Simulation summary

bixbyite In2O3 in Ia-3, No. 206, C dopant on an O site by HSE06 hybrid DFT -> metastable transition level above valence band (+3/+2) 1.51 eV, metastable transition level below conduction band (+3/+2) 1.10 eV
HfO2 in Pca21, Si on Hf's site next to Sr on Hf's site by HSE06 hybrid DFT -> metastable transition level above valence band (-1/-2) 1.37 eV, metastable transition level below conduction band (-1/-2) 4.72 eV, metastable transition level above valence band (-2/-3) 5.71 eV, metastable transition level below conduction band (-2/-3) 0.37 eV
α-quartz GeO2 in P3121, No. 152, H interstitial defect by r2SCAN meta-GGA (remark: the host may rearrange around H_i(-1)) -> metastable transition level above valence band (0/-1) 3.52 eV
α-Al2O3, pair made of a Cu interstitial defect and a Ga dopant on an Al site by r2SCAN meta-GGA (remark: the host may rearrange around Ga_Al–Cu_i(-1)) -> metastable transition level above valence band (0/-1) 5.55 eV